Calculated properties

- Eu2Tc2O7 [Fd-3m, #227]: HSE06 computed least direct gap 0.91 eV